First-principles data

## bilayer of a-ZrO₂ on top of a-SiO₂, Zr atom (bonded to 7 O at 1.98 to 2.39 Å; 2.9 Å from the defect's centre; 0.9 Å into the amorphous ZrO2 from the interface) at an O vacancy (charge +1; spin moment 1 μB; 2.8 Å into the amorphous ZrO2 from the interface) in a stack
HSE06 ΔSCF results
remark: atoms' shifts narrowly missed their lab check; one small model of the interface; the mean of any spin-split line; includes a wider rearrangement of the stack; atoms move off their sites
Zr 3d chemical shift from the average binding energy in the bulk-like region of the amorphous ZrO₂ in the absence of the defect: -1.07 eV

## monoclinic ZrO2 (P21/c), Nb on Zr's site next to interstitial O, charge -1, atom: Zr with 8 O at 2.07 to 2.39 Å, 2.2 Å from the defect
r2SCAN ΔSCF results
remark: such values missed their lab check, which had only other elements
EB(Zr 3d) − EB(Zr 3d, perfect crystal): 0.02 eV
initial-state component of the zirconium 3d XPS chemical shift, referenced to the defect-free host: 0.17 eV
ΔEB(Zr 3d) due to final-state effects (vs. the pristine host): -0.15 eV

## o-Hf₀.₅Zr₀.₅O₂(100)/a-SiO₂ heterostructure, Zr atom (bonded to 6 O at 2.04 to 2.28 Å; 3.8 Å from the defect's centre; 1.4 Å into the orthorhombic Hf0.5Zr0.5O2 from the interface) at an O vacancy with added H (charge +3; 1.4 Å into the amorphous SiO2 from the interface) in a stack
HSE06 ΔSCF results
remark: atoms' shifts narrowly missed their lab check; one small model of the interface; the alloy is an ordered stand-in; includes a wider rearrangement of the stack; atoms move off their sites; the passivant doesn't stay bonded at the defect
change in the same atom's Zr 3d binding energy on introducing the defect: 1.32 eV

## sapphire (alumina), (Zr_Al–C_Al) defect complex, charge +2, atom: Zr with 6 O at 2.03 to 2.07 Å, part of the defect
r2SCAN ΔSCF results
remark: such values missed their lab check, which had only other elements
Zr 3d BE shift referenced to the zirconium-on-aluminum defect with charge +1: -0.42 eV
initial-state term of ΔEB(Zr 3d) (reference: Zr on the Al site, defect charge +1): -0.50 eV
final-state screening term in ΔEB(Zr 3d) relative to Zr_Al(q = +1): 0.08 eV

## bilayer of a-ZrO₂ on top of a-Al₂O₃, Zr atom (bonded to 6 O at 2.04 to 2.31 Å; 3.6 Å from the defect's centre; 3.6 Å into the amorphous ZrO2 from the interface) at an O vacancy (charge +2; 4.2 Å into the amorphous ZrO2 from the interface) in a stack
HSE06 ΔSCF results
remark: atoms' shifts narrowly missed their lab check; one small model of the interface; includes a wider rearrangement of the stack; atoms move off their sites
change in the same atom's Zr 3d binding energy on introducing the defect: 0.36 eV

## monoclinic HfO2 (P21/c), Si on Hf's site next to Zr on Hf's site, charge 0, atom: Zr with 7 O at 2.02 to 2.37 Å, part of the defect
HSE06 ΔSCF on r2SCAN geometries results
remark: such values missed their lab check, which had only other elements
Zr 3d BE shift referenced to the zirconium-on-hafnium defect with charge 0: 0.00 eV

## monoclinic ZrO2(010) between TiN(001) electrodes with 5.5 more O per nm², Zr atom (bonded to 6 O at 2.04 to 2.21 Å; bonded to the added O; 3.1 Å into the monoclinic ZrO2(010) from the electrode's outer plane) at interstitial O (4.3 Å into the monoclinic ZrO2(010) from the electrode's outer plane) in a stack
PBEsol ΔSCF on r2SCAN geometries results
remark: atoms' shifts narrowly missed their lab check; one small model of the interface; includes a wider rearrangement of the stack; without the defect, a final state screened by an electron from the metal, up to 1 eV under the poorly screened one; a final state screened by an electron from the metal, up to 1 eV under the poorly screened one
change in the same atom's Zr 3d binding energy on introducing the defect: -0.41 eV
initial-state component of the Zr 3d CLS vs. the same atom in the defect-free cell: -0.50 eV
final-state relaxation contribution to the Zr 3d BE shift vs. the same atom with no defect: 0.09 eV

## cubic Y2O3 (Ia-3), Zr on Y's site, charge -1, on the Y site with 6 O at 2.25 to 2.33 Å, atom: Zr with 6 O at 2.11 to 2.74 Å, part of the defect
HSE06 ΔSCF on r2SCAN geometries results
remark: such values missed their lab check, which had only other elements
Zr 3d BE shift referenced to the zirconium-on-yttrium defect with charge +1: -2.31 eV

## HfZrO₄ (HZO) (Pc), (Ti_Hf–C_O) defect complex, polar orthorhombic phase, Hf and Zr in alternate (001) planes, charge -2, on the O site with 2 Hf at 2.12 to 2.24 Å and 2 Zr at 2.15 to 2.26 Å, atom: Zr with 6 O at 2.09 to 2.27 Å and 1 C at 2.16 Å, 2.2 Å from the defect
HSE06 ΔSCF on r2SCAN geometries results
remark: such values missed their lab check, which had only other elements
EB(Zr 3d) − EB(Zr 3d, perfect crystal): -1.43 eV